First-principles data

Crystal	Symmetry	System	Method	ZPL position for hole capture by a center of charge -1 [eV]	Lattice relaxation energy for hole capture by the -1 charge state [eV]	Average phonon energy for hole capture in charge state -1 [meV]	Lower bound on the HR factor for hole capture at charge -1	Classical energy barrier for hole capture by multiphonon emission at charge -1 [eV]	Emission peak energy for radiative hole capture in charge state -1 [eV]
Sc2S3	C2/m	Mn(Sc), site 2a at 0 0 0	r2SCAN with HSE06 band edges	1.35	0.59	31	19.0	0.25	0.77